First-principles data

| crystal | case | method | remark | result |
|---|---|---|---|---|
| Mo(NH)Cl3(ads) on β-Mo2N(001) (Mo/N-term.) | - | rev-vdW-DF2 | the program warned about an electronic state | shortest adsorbate-surface Mo-Mo bond length 2.82 angstrom; shortest adsorbate-to-substrate Cl–Mo bond distance 2.48 angstrom; shortest adsorbate-to-substrate N–Mo bond distance 2.02 angstrom; maximum Mo–Cl bond distance in the adsorbate 2.48 angstrom; d(Mo–N) in the adsorbate 1.87 angstrom; d(N–H) in the adsorbate 1.03 angstrom |
| MoF6 on C2H5/Mo(110) at a precoverage of 3.6 C2H5/nm² | 1.12 nm² surface supercell | rev-vdW-DF2 | the layer rearranges into a higher form than its reference, and a lower one may exist | shortest adsorbate-surface Mo-Mo bond length 2.66 angstrom; shortest adsorbate-to-substrate F–Mo bond distance 2.15 angstrom; maximum Mo–F bond distance in the adsorbate 2.27 angstrom |